At the DFT (PBEsol) level, InBPSb [R3m] (+1.5% biaxial strain in the (0001) plane) shows an elastic constant C13 of 32.62 GPa, an elastic constant C33 of 173.9 GPa, an elastic constant C44 of 37.21 GPa, an energy relative to the unstrained cell of 4.601 meV/atom, a mean in-plane stress, positive in tension of 2.374 GPa and a Poisson's ratio (Hill average) of 0.235. At the DFT (r2SCAN) level, monoclinic Mo₃W [P2/m, monoclinic] shows a volume of 15.7 Å³ per atom.